Simulation summary

Q: What does TASK on r2SCAN geometries give for SiGe (F-43m) with Cd on 6.25% of the Si sites (1.5×10²¹ cm⁻³) (ordered alloy, periodic array of neutral dopants, at the undoped r2SCAN lattice, no spin-orbit coupling) (remark: not checked against measurements; one dopant per cell can't show mixed charge states)?
A: The free-hole count per dopant is 2.

Task: estimate the LAK on r2SCAN geometries result for Ge-substituted BAs (F-43m, As-site dopant fraction 3.12%, dopant concentration 1.1×10²¹ cm⁻³) (periodic array of neutral dopants, at the undoped r2SCAN lattice, no spin-orbit coupling) (remark: not checked against measurements).
Answer: free-hole count per dopant 1

Q: What does DFT-r2SCAN give for Sn-substituted InAs (F-43m, As-site dopant fraction 6.25%, dopant concentration 1.1×10²¹ cm⁻³) (periodic array of neutral dopants, at the undoped r2SCAN+rVV10 lattice, no spin-orbit coupling) (remark: not checked against measurements)?
A: The free-hole count per dopant is 1.

Q: What does LAK on r2SCAN geometries give for InAs (space group F-43m) doped with 5.6×10²⁰ cm⁻³ Mn occupying 3.12% of the In sublattice (periodic array of neutral dopants, at the undoped r2SCAN+rVV10 lattice, no spin-orbit coupling) (remark: not checked against measurements; one dopant per cell can't show mixed charge states)?
A: The free-hole count per dopant is 1.

Q: What does HSE06 on r2SCAN geometries give for InAs (F-43m) with Sn on 3.12% of the As sites (5.6×10²⁰ cm⁻³) (periodic array of neutral dopants, at the undoped r2SCAN+rVV10 lattice, no spin-orbit coupling) (remark: not checked against measurements)?
A: The free-hole count per dopant is 1 and the calculated energy gap of the pure host crystal is 0.381 eV.

Task: estimate the TASK on r2SCAN geometries result for Cd-doped InAlP$_2$ (P-4m2, 3.12% of In sites substituted, 3.4×10²⁰ cm⁻³) (ordered alloy, periodic array of neutral dopants, at the undoped r2SCAN lattice, no spin-orbit coupling) (remark: not checked against measurements).
Answer: free-hole count per dopant 1

Task: estimate the DFT-r2SCAN result for InAlP$_2$, P-4m2 phase, with 3.12% of P replaced by C (6.8 × 10^20 cm^-3) (ordered alloy, periodic array of neutral dopants, at the undoped r2SCAN lattice, no spin-orbit coupling) (remark: not checked against measurements).
Answer: free-hole count per dopant 1

Task: estimate the TASK on r2SCAN geometries result for P-4m2 InAlP$_2$ doped with 1.4×10²¹ cm⁻³ Be (12.5% of the Al sites) (ordered alloy, periodic array of neutral dopants, at the undoped r2SCAN lattice, no spin-orbit coupling) (remark: not checked against measurements).
Answer: free-hole count per dopant 1

Q: What does DFT-r2SCAN give for InSb (space group F-43m) doped with 2.3×10²⁰ cm⁻³ C occupying 1.56% of the Sb sublattice (periodic array of neutral dopants, at the undoped r2SCAN+rVV10 lattice, no spin-orbit coupling) (remark: not checked against measurements)?
A: The free-hole count per dopant is 1.

Task: estimate the HSE06 on r2SCAN geometries result for AlAs (space group F-43m) doped with 6.8×10²⁰ cm⁻³ Si occupying 3.12% of the As sublattice (periodic array of neutral dopants, at the undoped r2SCAN lattice, no spin-orbit coupling) (remark: not checked against measurements).
Answer: free-hole count per dopant 1 and calculated energy gap of the pure host crystal 2.086 eV

Task: estimate the HSE06 on r2SCAN geometries result for CdTe (space group F-43m) doped with 4.5×10²⁰ cm⁻³ Sb occupying 3.12% of the Te sublattice (periodic array of neutral dopants, at the undoped r2SCAN+rVV10 lattice, no spin-orbit coupling) (remark: not checked against measurements).
Answer: free-hole count per dopant 1 and calculated energy gap of the pure host crystal 1.543 eV